First-principles data

PBEsol gives Nb2CuC (R-3m) a lowest optical phonon at the zone centre (negative if imaginary) of 108.5 cm⁻¹.

PBEsol predicts that Ni₄ZrHfB₄ (Cmmm, no. 65) (shear strain of +2.4% between the [001] and [010] directions) (remark: without LO-TO splitting) has a top optical phonon of 707 cm-1.

HSE06 predicts that SnTaHf₂ (Cmcm, no. 63) has a volume of 20.5 Å³/atom.

PBEsol predicts that La3YSc4S12 (Pm) has a transverse speed of sound in a polycrystal of 2.987 km/s and an elastic Debye temperature of 356.6 K.